DFT results

Task: estimate the r²SCAN result for orthorhombic ordered Ta1.5Nb0.5WAg in Pmm2, #25.
Answer: electron-phonon coupling constant λ 0.674 and electron mean free path at room temperature 3.266 nm

Task: estimate the r²SCAN result for orthorhombic TaPt2 in Cmcm, #63.
Answer: electron-phonon coupling constant λ 0.412 and electron mean free path at room temperature 8.053 nm